{"compound": "cubic Mn₂₃Dy₆", "space_group": "Fm3̄m, no. 225", "system": "neutral Vac_Mn defect, site 32f at 0.12 0.12 0.12, Mn-rich", "method": "r2SCAN meta-GGA", "formation energy [eV]": 1.79}
{"compound": "A15 GaNb₃", "system": "neutral Vac_Ga defect, Ga-rich", "method": "r2SCAN meta-GGA", "remark": "ends as Nb on Ga's site beside a vacancy of Nb", "formation energy [eV]": 2.49}
{"compound": "cubic RhPSe", "space_group": "P2₁3, no. 198", "system": "neutral Vac_P defect, P-rich", "method": "r2SCAN meta-GGA", "remark": "ends as Se on P's site beside a vacancy of Se", "formation energy [eV]": 3.00}
{"compound": "orthorhombic Sn₂CaBa₃", "space_group": "Ibam, no. 72", "system": "neutral Vac_Ba defect, site 4a at 0 0 0.25, Ba-rich", "method": "r2SCAN meta-GGA", "formation energy [eV]": 1.66}
{"compound": "cubic perovskite AlLaO₃", "system": "neutral Vac_La defect, La-rich", "method": "r2SCAN meta-GGA", "formation energy [eV]": 13.04}
{"compound": "monoclinic NbTlOBr₄", "space_group": "C2, no. 5", "system": "neutral Vac_Tl defect, Tl-rich", "method": "r2SCAN+rVV10", "formation energy [eV]": 2.56}
{"compound": "cubic Be₃ZnSe₄", "space_group": "P4̄3m, no. 215", "system": "neutral Vac_Be defect, Be-rich", "method": "r2SCAN meta-GGA", "formation energy [eV]": 3.81}
{"compound": "tetragonal VTiN₂", "space_group": "P4/mmm, no. 123", "system": "neutral Va_N defect, site 1b at 0 0 0.5, N-rich", "method": "r2SCAN meta-GGA", "formation energy [eV]": 2.40}
{"compound": "orthorhombic Zn₁₀AgSc", "space_group": "Pmmm, no. 47", "system": "neutral Vac_Sc defect, Sc-rich", "method": "r2SCAN meta-GGA", "remark": "Another defect let the crystal relax to a form that is 35 meV per atom lower, so the crystal is unstable at 0 K, and these numbers are for the undistorted form", "formation energy [eV]": 2.55}
{"compound": "BaTiSe3", "space_group": "P63/mmc", "system": "neutral Se vacancy, Se-rich", "method": "r2SCAN+rVV10", "remark": "Another defect let the crystal relax to a form that is 11 meV per atom lower, so the crystal is unstable at 0 K, and these numbers are for the undistorted form", "formation energy [eV]": 0.43}
{"compound": "rhombohedral BiSb₃Te₆", "space_group": "R3̄m, no. 166", "system": "neutral Vac_Bi defect, Bi-rich", "method": "r2SCAN+rVV10", "formation energy [eV]": 1.05}
{"compound": "YBiO4", "space_group": "C2/c", "system": "neutral Y vacancy, Y-rich", "method": "r2SCAN meta-GGA", "formation energy [eV]": 14.18}